Calculated properties

r2SCAN with spin–orbit coupling gives Ti3NbIn (Cmcm) an orbital contribution to the Nb magnetic moment with spins oriented along the a axis of -0.001 Bohr magnetons and an orbital moment per Nb atom (M ∥ c) of -0.003 Bohr magnetons.

r2SCAN+rVV10 gives As1 Au1 Bi2 (R-3m, rhombohedral) a hyperbolic bandwidth of 0.00 eV and an average interband contribution to Im(ε) in the 800–2500 nm range of 68.

r2SCAN+rVV10 predicts that Mo6 Sr1 Te6 (P-6, hexagonal) has a Re εr at 633 nm wavelength of 16 and an imaginary part of the dielectric function at 633 nm of 11.

DFT-r2SCAN predicts that Y5Sn2Ge2 (Cmce) has an average partial charge on yttrium by Bader partitioning of 1.59 e, an average partial charge on tin by Bader partitioning of -1.94 e and an average partial charge on germanium by Bader partitioning of -2.03 e.

DFT-r2SCAN predicts that Ir2 Mg1 V1 (P4/mmm, tetragonal) has a second-order elastic constant C11 of 368 GPa, a second-order elastic constant C12 of 98.4 GPa, a second-order elastic constant C13 of 150 GPa, a second-order elastic constant C33 of 216 GPa, a second-order elastic constant C44 of 124 GPa and a second-order elastic constant C66 of 96.6 GPa.

r2SCAN+rVV10 predicts that Cs1 Cu1 Pa1 S4 (P21/m, monoclinic) has a Re εr at 633 nm wavelength of 8.4 and an imaginary part of the dielectric function at 633 nm of 8.5.

DFT-r2SCAN gives Hf6RhZn5 (Immm) a Hf 5d electron count per atom (filled states) of 3.4, an occupied Hf 5d band centre relative to EF of -2.37 eV, a Rh 4d electron count per atom (filled states) of 8.2, an occupied Rh 4d band centre relative to EF of -3.46 eV, a Zn 3d electron count per atom (filled states) of 9.9 and an occupied Zn 3d band centre relative to EF of -7.71 eV.

DFT-r2SCAN predicts that Ag9 Sc3 Zn2 (Immm, orthorhombic) has a volume of 18 Å³ per atom.

r2SCAN+rVV10 predicts that Ba2SiPo2S2 (P21/m) has a splitting of the top two valence bands of 0.52 eV.

DFT-r2SCAN predicts that BaSrZr2O6 (P4/mmm) has a volume of 15 Å³ per atom.

DFT-r2SCAN gives Ag1 Bi1 Pd4 (C2/m, monoclinic) a volume of 17 Å³ per atom.

DFT-HSE06 gives C12H17MnN3 (P-1, triclinic) a theoretical smallest direct band-gap energy Eg,dir of 4.11 eV.